Task: estimate the GGA-PBEsol result for MgY3Sn2 intermetallic (No. 123).
Answer: N(E) within ~0.2 eV of EF 0.679 states/eV per atom

Task: estimate the GGA-PBEsol result for BaMoWO6 (P-31m) (remark: doubtful: a missing or small moment may come from starting with too little spin, or none).
Answer: spin polarization near the Fermi level 23.88 %

Q: What does HSE give for the indium zinc oxide In2Zn2O5 (No. 164)?
A: The theoretical direct band gap is 2.568 eV.

Q: What does OFR2 give for PdPbS2Te (No. 12)?
A: The theoretical direct band gap is 0.599 eV.

Task: estimate the GGA-PBEsol result for MnRu5Ga4 intermetallic (No. 123).
Answer: volume 13.2 Å^3/atom

Task: estimate the GGA-PBEsol result for Mg3Be4STe6 (No. 160).
Answer: hole effective mass mh* harmonically averaged over directions 0.470 m_0

Q: What does HSE give for Mo2IrAg2Pt3 intermetallic (No. 25) (-3% uniaxial strain along [001])?
A: The volume is 15.1 Å^3/atom.

Q: What does MACE-MPA-0 (machine-learned potential) give for V2Pd3Pt3 (Fmmm)?
A: The volume is 15.0 Å^3/atom.